Calculated properties

According to HSEsol, TiV3C2P2 (P3m1) has a calculated bandgap of 0.0 eV.
At the DFT-HSE06 level, CuHg<sub>2</sub>Mg<sub>15</sub>Rh<sub>3</sub> (C2/m) shows a calculated bandgap of 0.0 eV.
At the AM05 level, a thin (110)-oriented layer of GaNi<sub>2</sub>Zr (t ≈ 8 Å, outermost Ga atoms replaced with Al) shows a calculated bandgap of 0.0 eV.
At the DFT-r2SCAN level, GeMg<sub>2</sub>N<sub>4</sub>Sn (Pc) shows a calculated bandgap of 2.3 eV.
According to HSEsol, Ta2CrCo (P4/mmm) has a calculated bandgap of 0.0 eV.
According to LDA (VWN), monoclinic Hg2 In1 Sb1 Sr1 (C2/m) has a calculated bandgap of 0.0 eV.
At the HISS level, a thin (100)-oriented layer of C<sub>2</sub>HfTi (roughly 10 Å in thickness, a {110} face of the cubic parent, outermost titanium substituted with molybdenum) shows a calculated bandgap of 0.0 eV.
At the DSH level, Cd<sub>3</sub>MgSeTe<sub>3</sub> (R3m) shows a calculated bandgap of 2.0 eV.
According to DFT-HSE06, a (010)-oriented surface of Ag<sub>3</sub>Al<sub>2</sub>Au<sub>8</sub> (Cmmm) (22.4 Å thick film) has a calculated bandgap of 0.0 eV.
According to WC, a (110)-oriented surface of Ca<sub>2</sub>O<sub>6</sub>RhRu (C2/m) (11.9 Å thick film) has a calculated bandgap of 0.0 eV.
At the DFT-HSE06 level, a (100)-oriented surface of Cd<sub>3</sub>S<sub>2</sub>Te<sub>3</sub>Zn<sub>2</sub> (Imm2) (4.3 Å thick film) shows a calculated bandgap of 2.2 eV.
At the DFT-PBEsol level, IrPdV<sub>14</sub> (Pm-3m) shows a calculated bandgap of 0.0 eV.
At the HSE12 level, a (100)-oriented surface of GeMnSr (P4/nmm) (4.0 Å thick film) shows a calculated bandgap of 0.0 eV.
At the DFT-PBEsol level, TaV2Fe3 (P4/mmm) shows a calculated bandgap of 0.0 eV.
According to mBEEF, the (11-20) surface of RbCrSe2 (R-3m) (5.7 Å film) has a calculated bandgap of 0.0 eV.
At the DD-PBE0 level, BrI (Cmcm) shows a calculated bandgap of 1.9 eV.
According to v2-sregTM, a (10-10)-oriented surface of AlCo<sub>2</sub>Si<sub>2</sub> (P-3m1) (13.5 Å thick film) has a calculated bandgap of 0.0 eV.
According to DFT-HSE06, the (001) surface of RbNaCdO2 (C2/c) (4.8 Å film) has a calculated bandgap of 2.2 eV.
At the DFT-HSE06 level, the (001) surface of MgZrRh (Pnma) (16.3 Å film) shows a calculated bandgap of 0.0 eV.
According to DFT-r2SCAN, a (101)-oriented surface of As<sub>5</sub>Cu<sub>4</sub>U<sub>2</sub> (I4/mmm) (3.9 Å thick film) has a calculated bandgap of 0.0 eV.
At the DFT-PBEsol level, a (11-20)-oriented surface of Co<sub>3</sub>Ni (R-3m) (3.7 Å thick film) shows a calculated bandgap of 0.0 eV.
According to DFT-r2SCAN, a (11-20)-oriented surface of AlAsGaSb (R3m) (10.4 Å thick film) has a calculated bandgap of 0.9 eV.
At the DFT-HSE06 level, the (100) surface of NbNiAs (Pnma) (6.2 Å film) shows a calculated bandgap of 0.0 eV.
At the DFT-PBEsol level, Co<sub>2</sub>Ni<sub>4</sub>Pd (R-3m) shows a calculated bandgap of 0.0 eV.
At the DFT-HSE06 level, a (11-20)-oriented surface of AlC<sub>2</sub>Nb<sub>4</sub>Si (P-6m2) (4.7 Å thick film) shows a calculated bandgap of 0.0 eV.
At the DFT-PBEsol level, a (010)-oriented surface of AlInSb<sub>2</sub> (Cm) (5.6 Å thick film) shows a calculated bandgap of 0.0 eV.
According to HISS, a (11-20)-oriented surface of AsB<sub>4</sub>PSb<sub>2</sub> (R3m) (7.0 Å thick film) has a calculated bandgap of 1.4 eV.
At the HSE03 level, a (11-20)-oriented surface of As<sub>4</sub>BGa<sub>2</sub>In (R3m) (9.8 Å thick film) shows a calculated bandgap of 0.9 eV.
According to HISS, a (100)-oriented surface of F<sub>3</sub>FeNa (Pnma) (8.5 Å thick film) has a calculated bandgap of 4.5 eV.
At the HISS level, a (100)-oriented surface of Mg<sub>2</sub>S<sub>2</sub>SeZn (Cmc2<sub>1</sub>) (17.9 Å thick film) shows a calculated bandgap of 4.3 eV.
At the HSE12s level, the (110) surface of Ir2Ni5Ga (Fmmm) (8.3 Å film) shows a calculated bandgap of 0.0 eV.
At the DFT-HSE06 level, a (11-20)-oriented surface of AlAsCdSe (R3m) (8.2 Å thick film) shows a calculated bandgap of 2.4 eV.